Calculated properties

compound; case; functional; remark; vertical level above valence band of 4H-SiC (charge 0 to -1) [eV]; relaxation energy after the vertical transition (charge 0 to -1) [eV]; vertical level above valence band of 4H-SiC (charge -1 to 0) [eV]; relaxation energy after the vertical transition (charge -1 to 0) [eV]; mass-weighted displacement ΔQ between the charge states (0/-1) [amu^½ Å]
interstitial H near the SiO2/4H-SiC interfaces on both polar faces (model 3); 4.7 Å into the 4H-SiC from interface 2, the C face, (000-1), of 4H-SiC against SiO2, bonded to 1 C at charge +1, bonded to 3 Si at charge -1; HSE06; "one site in one model; a metastable level; this method missed its lab check; includes rebonding"; 2.07; 0.76; 0.65; 0.66; 3.4